When a free-standing (110)-cut membrane of rutile-structured SnO₂ (P42/mnm) comprising 6 cationic layers (p(2×1), clean surfaces, 1 substitutional Zn at Sn sites with 1 O vacancy per 43 Å² cell, dopants in the middle of the film) is calculated with r²SCAN+rVV10 (remark: not checked against measurements), the mean change on doping in the bond vectors of cation layer 1 (counted from the surface, mean of both faces) is 0.04 Å, the mean change on doping in the bond vectors of cation layer 2 (counted from the surface, mean of both faces) is 0.06 Å and the mean change on doping in the bond vectors of cation layer 3 (counted from the surface, mean of both faces) is 0.28 Å.
We ran r²SCAN+rVV10 on a free-standing (101) film of 6 cation layers cut from tetragonal (P42/nmc) HfO2 (indexed on a 3.6 × 3.6 × 5.2 Å cell, bare, doped with 1 Al for Hf and 1 F for O per 45 Å² cell, dopants in the second cation layer) (remark: not checked against measurements; the doped film is only metastable) and found that its mean change on doping in the bond vectors of cation layer 1 (counted from the face near the dopants) is 0.44 Å, its mean change on doping in the bond vectors of cation layer 2 (counted from the face near the dopants) is 0.50 Å, its mean change on doping in the bond vectors of cation layer 3 (counted from the face near the dopants) is 0.30 Å, its mean change on doping in the bond vectors of cation layer 4 (counted from the face near the dopants) is 0.14 Å, its mean change on doping in the bond vectors of cation layer 5 (counted from the face near the dopants) is 0.05 Å and its mean change on doping in the bond vectors of cation layer 6 (counted from the face near the dopants) is 0.03 Å.